Calculated properties

Formula & Symmetry & Case & Theory & Electron work function [eV] \\
\hline
C2 Sc2 V1 & P-3m1 & (01-14) slab & r2SCAN & 3.62 \\